At the PBEsol ΔSCF on r2SCAN+rVV10 geometries level, a C atom (in C5H5Mg; bonded to H, 2 C and Mg; one of 5 alike) of the adsorbed product of the step O-H* + MgCp2 → O-Mg(C5H5)* + CpH on hydroxyl-terminated monoclinic HfO<sub>2</sub> (-111) (terminal OH: 2.3 nm⁻², bridging OH: 2.3 nm⁻², H<sub>2</sub>O: 2.3 nm⁻²) (coverage 0.76 per nm²) (remark: its lab check passed, but had no case like this; the product may have lower forms) shows a binding energy E<sub>b</sub> of the carbon 1s level with respect to the vacuum level of the surface without adsorbates (calibrated to one measured line) of 288.93 eV.
At the ωB97M-V/SMD//B3LYP-D4 with 12 explicit outer waters and a learned potential's vibrations level, the aqueous conversion of [Ru(C2HO4)(H2O)5]⁺ (octahedral, singlet, ligand bound by 1 carboxyl O, protonated at carboxyl O) to [Ru(C2HO4)(H2O)4]⁺ (octahedral, singlet, ligand bound by 2 carboxyl O, protonated at carboxyl O) (balanced by liquid water; ligand, in any protonation state: oxalate) (remark: not checked against measurements; unsure by about 10 kJ/mol) shows a ΔG⦵ at 25 °C of 13.0 kJ mol⁻¹.
At the HSE06 on r2SCAN geometries level, an O atom (bonded to 3 In and 1 Zn at 2.04 to 2.30 Å) in amorphous indium-zinc oxide (2:1 In:Zn) (defect-free, quenched sample 4) (remark: such values missed their lab check; a learned potential made the glass) shows a ¹⁷O quadrupole coupling constant (C_Q) of 3.26 MHz.
At the PBEsol on rescaled r2SCAN geometries level, a free-standing 2.97 nm thick (110) film of AuAl2 (Fm-3m) (14 atomic layers, 300 K, current along [001]) (remark: not checked against measurements) shows a width-normalized ballistic conductance at ΔE<sub>F</sub> = -0.2 eV of 24.2 G₀/nm, a width-normalized ballistic conductance at ΔE<sub>F</sub> = -0.1 eV of 24.3 G₀/nm, a width-normalized ballistic conductance at ΔE<sub>F</sub> = +0.1 eV of 22.6 G₀/nm and a width-normalized ballistic conductance at ΔE<sub>F</sub> = +0.2 eV of 21.6 G₀/nm.
At the BEEF-vdW on rev-vdW-DF2 geometries level, an ordered monolayer of the amine C18H39N (R-NH2 → RNH2*, R = octadecyl) on clean Cu(110) (5.58 molecules per nm², 1 per cell) (remark: this kind of calculation missed its lab check; such changes were mostly too negative; a thicker slab binds a little more weakly) shows a work function shift relative to the uncoated surface of -2.66 eV.
According to DFT (r2SCAN), an extra Ir atom in hydrogenated amorphous silicon carbide (SiC:H) with 42% H (charge +1, mean over cells' lowest sites) (remark: the glass is a bond-switching model) has a M<sub>tot</sub> of 0.0 Bohr magnetons.
At the hybrid DFT (HSE06) level, the Ga-Sc pair (GaMg–ScMg) in magnesium oxide (Fm-3m, No. 225) (charge +1, spin 1/2, about C2v symmetry, nucleus: O with 5 Mg at 2.07 to 2.13 Å and 1 Ga at 2.17 Å, 2.17 Å from the atom with the most spin, mean of 2 alike) (remark: this charge is never the stable one) shows an isotropic hyperfine parameter a for ¹⁷O of -119 MHz, a ¹⁷O anisotropic hfi parameter (A∥ − a)/2 of -11.9 MHz, a nuclear quadrupole coupling constant of ¹⁷O of -1.19 MHz, an EFG asymmetry (V<sub>xx</sub> − V<sub>yy</sub>)/V<sub>zz</sub> of 0.07, a Voronoi spin population of the atom of 0.082 electrons and a s-projected spin magnetization within the atom's PAW sphere of 0.013 electrons.
At the HISS level, N_O + H near the interface of amorphous Al<sub>2</sub>O<sub>3</sub> on amorphous InGa<sub>3</sub>Zn<sub>2</sub>O<sub>8</sub> (6.3 Å into the amorphous InGa3Zn2O8 from interface 1) (remark: one site in one model; a metastable level in HSE06; the glass itself may hold the carrier; includes a wider rearrangement of the stack; the same calculation in HSE06 missed its lab check) shows an E(+2/+1) − E<sub>V</sub>, with E<sub>V</sub> of amorphous InGa<sub>3</sub>Zn<sub>2</sub>O<sub>8</sub> of 2.93 eV.